Calculated properties

* 2H-MoS2 (P63/mmc, #194), complex of N at the S position and W at the Mo position, 2H polytype, at the measured lattice, charge -1, atom: W with 1 N at 2.01 Å and 5 S at 2.41 to 2.42 Å, part of the defect: r2SCAN ΔSCF (remark: such values missed their lab check, which had only other elements) W 4f binding energy minus that of tungsten substituting for molybdenum in charge state 0 -0.40 eV, initial-state contribution to the W 4f core-level shift relative to substitutional W on the Mo site in charge state 0 -0.44 eV, final-state component of the W 4f CLS (vs. W_Mo with q = 0) 0.04 eV
* amorphous Al2O3 film with W(110) top and bottom electrodes and 6.2 × 10¹⁴ cm⁻² of extra oxygen, W atom (bonded to 1 O at 2.06 Å and 10 W at 2.69 to 3.25 Å; bonded to the added O; 4.4 Å into the electrode from the electrode's other outer plane) at interstitial O (3.3 Å into the electrode from the electrode's outer plane) in a stack: r2SCAN ΔSCF (remark: atoms' shifts narrowly missed their lab check; one small model of the interface; the stack has a lower, rebuilt form) W 4f chemical shift relative to the same atom in the absence of the defect 0.22 eV